Simulation summary

Hf2MnN in Cmcm, #63 by PET-OMat-S (machine-learned potential) -> wavenumber of the lowest-lying optical phonon at the Brillouin zone centre (negative if imaginary) 70.62 cm-1
TiWInC in P-6m2 by PET-OMAD-S (machine-learned potential) -> wavenumber of the lowest-lying optical phonon at the Brillouin zone centre (negative if imaginary) 58.89 cm-1
Na2InRhCl6 in R3, #146 by DFT-HSE06 -> wavenumber of the lowest-lying optical phonon at the Brillouin zone centre (negative if imaginary) 70.63 cm-1
YCoZnAl2 in I4mm, #107 by MACE-MPA-0 (machine-learned potential) (remark: doubtful: it relaxed to a cell whose proportions differ from the given one's by over 8%) -> wavenumber of the lowest-lying optical phonon at the Brillouin zone centre (negative if imaginary) 111.8 cm-1